Crystal, Symmetry, Case, Theory, WGP extinction ratio at λ = 260 nm [dB], Wire grid polariser transmission at 260 nm [%]
CrB-type SrSi, Cmcm, "gap: HSE06, wavelength: 260, period: 100, width: 30, height: 150", "Meep, on r2SCAN", 25.9, 48